DFT results

## all-amorphous HfO2-on-InGa3Zn2O8 stack, model's 5 O atoms bonded to two Zn, one Ga and one In in the amorphous InGa3Zn2O8 in a stack
PBEsol on HSE06 geometries results
remark: atoms' shifts narrowly missed their lab check; one small model of the interface
site-averaged O 1s XPS binding energy shift from the mean peak position inside the amorphous InGa3Zn2O8 (initial-state approximation): -0.07 eV
minimum initial-state O 1s core-level shift relative to the mean line inside the amorphous InGa3Zn2O8: -0.33 eV
max. initial-state O 1s BE shift (vs. mean BE inside the a-InGa3Zn2O8): 0.23 eV

## wurtzite ZnO with Li on 8.33% of the cation sites and Sc on 8.33% of the cation sites, stress-free, one quasi-random Zn40Li4Sc4O48 cell, single domain
r²SCAN results
remark: the same calculation in r2SCAN+rVV10 missed its lab check
d33: 17.8 pm/V
d31: -7.8 pm/V
d15: -11.4 pm/V
effective piezoelectric coefficient d33,f of a clamped film along c: 8.19 pm/V

## alpha-Al2O3, C replacing Al, charge 0, spin 1/2, about C3 symmetry, nucleus: O with 4 Al at 1.85 to 2.00 Å, 3.86 Å from the atom with the most spin, mean of 3 alike
r2SCAN on HSE06 geometries results
quadrupolar coupling constant χ of oxygen-17: 2.54 MHz
spin-up minus spin-down electron count in the atom's Voronoi cell: 0.005 electrons

## wurtzite Zn0.67Mg0.33O with Sn on 2.08% of the cation sites and compensating vacancies on 2.08% of the cation sites, stress-free, one quasi-random Zn30Mg16SnO48 cell, uniform polarization reversal through the layered hexagonal structure
r2SCAN+rVV10 results
remark: not checked against measurements
polarization switching barrier: 20.8 meV per formula unit
ΔE between final and initial polarization states, E_final − E_initial, with dopants kept on their original sites: 2.2 meV per formula unit
½ΔP on switching, c-axis component: 72.8 μC cm⁻²

## clean Co(0001) surface, reaction Hf(NMe2)4 → Hf(NMe2)3* + NMe2* (Hf(NMe2)4 = tetrakis(dimethylamido)hafnium) at a full inhibitor layer of aniline (bound by aniline → C6H6N* + ½ H2; 2.0 per nm²), lateral cell area: 1.47 nm²
rev-vdW-DF2//r2SCAN+rVV10 results
remark: not checked against measurements; the inhibitors move aside, over an unknown barrier
ΔETS (vs. separated reactants): 0.20 eV
energy barrier with respect to the adsorbed state: 1.16 eV
adsorbed-product state energy with respect to the isolated reactants: -0.51 eV

## CH2CHCH2 adlayer on the Si-terminated PtSi(011) surface (axes b < a < c), simulation cell of 1.58 nm² in the surface plane
optB88-vdW//rev-vdW-DF2 results
remark: not checked against measurements
ΔEf per adsorbate at 6.3 nm^-2 vs. CH4(g) and H2(g), mean: 2.44 eV

## bulk NiO (Fm-3m), etch reaction NiO(s) + 2 Hacac(g) → Ni(acac)2(g) + H2O(g)
rev-vdW-DF2//r2SCAN+rVV10 results
remark: only r2SCAN+rVV10 has a lab check's verdict; another spin state is close in energy
overall reaction energy per atom removed: -0.37 eV

## Ge(111), with one H on each top Ge atom, etch step (*Ge)GeF3 + HF(g) → *GeH + GeF4(g) (HF breaking the last Ge-Ge back bond; once the site has reacted with 2 HF), 1.25 nm² cell
rev-vdW-DF2//r2SCAN+rVV10 results
remark: not checked against measurements; may include the relief of strain in an etched pit; other bonds change too
ΔE (separated reactants → adsorbed products): 0.95 eV

## AlF* → Al* + F* on Mo(110)
optB88-vdW//rev-vdW-DF2 results
remark: this method puts whole depositions too far uphill
ΔrE for separately adsorbed species: 0.66 eV

## Si(111) with OH chemisorbed on all top-layer Si atoms, one per atom, Cl atom (in Cl3Hf; bonded to Hf; one of 3 alike) of the adsorbed product of the step O-H* + HfCl4 → O-HfCl3* + HCl, adsorption density 0.87 nm⁻²
HSE06 ΔSCF on r2SCAN+rVV10 geometries results
remark: not checked against measurements; an idealized termination; the product may have lower forms
EB(Cl 2p3/2) − EB(Cl 2p3/2, Cl bonded to Hf in HfCl4 gas): -3.14 eV

## reaction NiCp(NO)* + H* → Ni(NO)* + CpH* on Si-terminated NiSi2(111)
r2SCAN+rVV10//rev-vdW-DF2 results
remark: the same calculation in rev-vdW-DF2 missed its lab check; a much lower path may exist
transition-state energy relative to the separately adsorbed reactants: 1.87 eV

## low-density amorphous InGaZnO4 (5.53 g/cm³), In atom (bonded to 5 O; to 6 O without the defect; 2.96 Å from the defect) at an O vacancy holding two H (charge 0; as two H on metals; the missing O was bonded to 2 In, 1 Ga and 1 Zn; nearest metals Ga at 1.7 Å, Zn at 2.1 Å, In at 2.5 Å, In at 2.8 Å and Ga at 2.9 Å)
r²SCAN results
remark: not checked against measurements; a learned potential made the glass; with the core hole its sign may differ
initial-state In 1s core-level binding energy shift relative to the In average in the defect-free film: 0.20 eV
initial-state chemical shift of the In 1s XPS binding energy from the same atom's defect-free value: 0.06 eV

## CH3NH2* on Si-terminated C54-TiSi2(111)
r2SCAN+rVV10//rev-vdW-DF2 results
remark: the same calculation in rev-vdW-DF2 missed its lab check on binding energies
harmonic-oscillator adsorption free energy at 10 Pa, 200 °C: 0.36 eV
harmonic-oscillator adsorption free energy at 10 Pa, 300 °C: 0.61 eV
harmonic-oscillator adsorption free energy at 10 Pa, 400 °C: 0.86 eV

## SiC (F-43m), C on Si's site at the coherent twin boundary on (111), a rotation twin, charge 0
PBEsol on r2SCAN geometries results
remark: not checked against measurements
E_seg at the site nearest the fault plane, negative for binding: 0.031 eV
E_seg at the most stable site near the fault, negative for binding: -0.026 eV

## cyclic surface species [C(C(CH2)2)CHCHC(CH3)CHCH] on Ru(10-15)
RPBE//rev-vdW-DF2 results
remark: the same calculation in rev-vdW-DF2 missed its lab check
reaction energy of formation from gaseous CH4 and gaseous H2: 10.14 eV

## Si nitride Si-N bond cleavage by HF + H3O⁺ (Si(NHSiH3)2(NH2)-NH2 cluster, water as solvent), explicit solvation by 3 extra waters, 1 molar etchant in preassociated form, associative channel
ωB97M-V/SMD//B3LYP-D4 results
remark: this method missed its lab check
electronic energy change on forming the reactant complex from the isolated reactants: -101.4 kJ/mol
electronic energy of TS1 (Si–F bond formation and 2 H transfers) relative to the separated reactants: -86.7 kJ/mol
relative electronic energy of the first intermediate (adduct, separated reactants = 0): -144.0 kJ/mol
electronic energy of TS2 (2 H transfers) relative to the separated reactants: -138.6 kJ/mol
ΔE_elec of INT2 (adduct) vs. separated reactants: -192.1 kJ/mol
electronic energy of the post-reaction complex with respect to the separated reactants: -237.0 kJ/mol